Simulation summary

When monoclinic LaPN2 in C2/c is calculated with r2SCAN, the isochoric specific heat at 298 K is 0.388 J/(g K).
We ran r2SCAN on Be2Sn2AsP3 in C2 and found that its rms displacement along one axis at 0 K (Be) is 0.068 Å, its rms displacement along one axis at 0 K (Sn) is 0.036 Å, its rms displacement along one axis at 0 K (As) is 0.040 Å and its rms displacement along one axis at 0 K (P) is 0.048 Å.
When monoclinic CaMg3Si4O12 in C2 is calculated with r2SCAN, the mean phonon frequency (Ca) is 234 cm-1, the mean phonon frequency (Mg) is 322 cm-1, the mean phonon frequency (Si) is 592 cm-1 and the mean phonon frequency (O) is 517 cm-1.
We ran r2SCAN+U on the O 1s XPS peak of tetragonal Zn2VO(PO4)2 in I4cm and found that its binding energy from the valence band top is 530.45 eV.
We ran r2SCAN+SOC on hexagonal LaMgGa in P-62m (remark: The undoped crystal's own electrons and holes change the coefficient by 10 μV/K or more up to 10²⁰ per cm³ at 300 K, up to 10²¹ at 600 K and up to 10²¹ at 900 K, and the second set's often at heavier doping and lower temperature too. Those values, of which some even have their sign reversed, hang on the overlap, and on giving electrons and holes the same relaxation time. r2SCAN can close a real gap. HSE06 gives these bands no gap) and found that its undoped conductivity over relaxation time (a, 300 K) is 16 ×10¹⁸ per Ω m s, its undoped conductivity over relaxation time (a, 600 K) is 21 ×10¹⁸ per Ω m s, its undoped conductivity over relaxation time (a, 900 K) is 26 ×10¹⁸ per Ω m s, its undoped conductivity over relaxation time (c, 300 K) is 36 ×10¹⁸ per Ω m s, its undoped conductivity over relaxation time (c, 600 K) is 44 ×10¹⁸ per Ω m s and its undoped conductivity over relaxation time (c, 900 K) is 55 ×10¹⁸ per Ω m s.
When tetragonal YAu2Si2 in I4/mmm is calculated with r2SCAN, the rms displacement at 298 K (Y, c) is 0.086 Å, the rms displacement at 298 K (Y, perpendicular to c) is 0.092 Å, the rms displacement at 298 K (Au, c) is 0.118 Å, the rms displacement at 298 K (Au, perpendicular to c) is 0.093 Å, the rms displacement at 298 K (Si, c) is 0.077 Å and the rms displacement at 298 K (Si, perpendicular to c) is 0.091 Å.
We ran r2SCAN on tetragonal CuMg2InS4 in I-42m and found that its rms displacement along one axis (Mg, 0 K) is 5.9 pm, its rms displacement along one axis (Mg, 300 K) is 11.0 pm, its rms displacement along one axis (S, 0 K) is 5.3 pm, its rms displacement along one axis (S, 300 K) is 10.2 pm, its rms displacement along one axis (Cu, 0 K) is 5.7 pm and its rms displacement along one axis (Cu, 300 K) is 13.9 pm.
We ran r2SCAN+rVV10 on triclinic AgC3N2H6S in P-1 and found that its highest phonon frequency is 3497 cm-1, its highest longitudinal phonon frequency at gamma is 3497 cm-1, its mean phonon frequency is 1087 cm-1, its Debye temperature of the mean phonon frequency is 2085 K, its widest phonon gap is 825 cm-1 and its zero point energy is 202.2 meV/atom.